Simulation summary

DFT-HSE06 gives AgPt$_{3}$Pd (C2/c) a mean density of states in a window of roughly ±0.2 eV centred on E$_{F}$ of 0.893 states/eV per atom.
TASK predicts that AlInCu$_{2}$Te$_{4}$ (I$\bar{4}$2m) has an electron effective mass m* of 0.23 m_0.
DFT-PBEsol gives CrVB$_{2}$ (Amm2) (under 5 GPa pressure) a calculated E$_{gap}$ of 0.00 eV.
DFT-r2SCAN gives PtNb$_{2}$Si$_{2}$ (Immm) (same cell size and shape as Nb$_{2}$NiSi$_{2}$) an average nearest-neighbour interatomic distance of 2.396 angstrom and an average distance from the Pt site to its 4 nearest neighbors of 2.299 angstrom.
PET-OMAD-S (machine-learned potential) predicts that Ru$_{3}$Ir (P6$_{3}$/mmc) has a bulk elastic modulus of 337 GPa.
PET-MAD-S 1.6 (machine-learned potential) predicts that Ga$_{4}$Sc$_{3}$Si$_{2}$ (P$\bar{6}$2m) has a C$_{44}$ of 33.26 GPa, a Poisson's ratio (Hill) of 0.319, a longitudinal acoustic velocity (polycrystalline average) of 5.091 km s⁻¹, a transverse elastic wave velocity in the polycrystal of 2.623 km s⁻¹ and a θ$_{D}$ from the mean sound velocity of 337.0 K.
DFT-r2SCAN predicts that InGaBaS$_{4}$ (P4/nbm) (same cell size and shape as SrGaInS$_{4}$) (remark: without LO-TO splitting) has a highest phonon wavenumber at q = 0 (without LO–TO splitting) of 383 1/cm.
DFT-PBEsol gives AlB$_{3}$SbAs$_{3}$ (Cm) a V/N of 16.9 Å3/atom.
PET-OMAD-S (machine-learned potential) predicts that SrCaAuSb (I-4m2) has an ω$_{max}$(Γ) of the simulation cell of 186.8 1/cm and a Sr$_{2}$AuSb–Ca$_{2}$AuSb mixing energy (Fm$\bar{3}$m endmembers as reference) of 11.80 meV per atom.
DFT-PBEsol gives Al$_{2}$Co$_{2}$Ge (P$\bar{3}$m1) (remark: without LO-TO splitting) a highest phonon wavenumber at q = 0 (without LO–TO splitting) of 383 1/cm.
DFT-r2SCAN predicts that Mn$_{3}$Si$_{2}$Al (Cmmm) (same cell size and shape as Mn$_{3}$Ga$_{2}$Al) has a calculated E$_{gap}$ of 0.00 eV.
DFT-PBEsol gives AlGaYLa (Amm2) an E$_{form}$ of -0.49 eV per atom.